Calculated properties

* AuCoNSr2 (space group P4/mmm, No. 123), neutral Co vacancy (V(Co)), 30-atom supercell: r²SCAN (remark: doubtful: the cells may be in different spin or electronic states, so their differences needn't come from the stated change) electronic DOS in a window of about ±0.4 eV centered on the Fermi energy 0.375 states/eV per atom